Computed values

GFN1-xTB (tight binding) predicts that gallium oxide (GaO) (space group #71) (+4.5% (001) biaxial strain) (remark: doubtful: it relaxed to a cell whose proportions differ from the given one's by over 8%) has an average volume per atom of 15.5 A^3/atom.
DFT-r2SCAN gives Zn4SSe3 (space group #215) an average volume per atom of 21.9 A^3/atom.
DFT-r2SCAN gives GaB4P4Sb (space group #82) an average volume per atom of 14.3 A^3/atom.
DFT-r2SCAN gives YAlPAs (space group #156) an average volume per atom of 26.9 A^3/atom.